GGA-PBEsol gives ordered Al0.5Ga1.5BP3 (space group Pm) a theoretical largest spacing between adjacent energy levels near the Fermi level of 0.752 eV and a theoretical energy gap between occupied and unoccupied states of 0.752 eV.
PBE+D3(BJ) gives the neutral point defect V_Se (site 3 of 3) in ordered In0.5Ga0.5S0.25Se0.75 (space group R3m) (32 atoms per supercell) a theoretical largest spacing between adjacent energy levels near the Fermi level of 0.468 eV and a theoretical energy gap between occupied and unoccupied states of 0.468 eV.